ZrTiTe3 (P-1), Se substituting for Te (4-fold site), 1 in 18; GGA-PBEsol; density of states within about 0.4 eV of the Fermi level 0.685 states/eV per atom
1T-NbS2, N substitutional on S (NS), substitution level 1/18; HSE06+D3(BJ); density of states within about 0.4 eV of the Fermi level 0.235 states/eV per atom